With hybrid DFT (HSE06), we obtain for a Si dangling bond (backed by two Si and one Ge, a centre of the Pb family) near the interface of SiO₂ on biaxially strained Si₀.₇₅Ge₀.₂₅(001) (in-plane lattice constant of Si) (0.9 Å into the Si0.75Ge0.25 from interface 1, total charge -1, reaction: Si-H → bare Si + H in a nearby bond) (remark: one path at one site in one model; the bonds that change differ from those named; this method missed its lab check) an energy of the transition state relative to the neutral passivated site alone and an electron at the conduction edge of Si0.75Ge0.25 of 2.69 eV.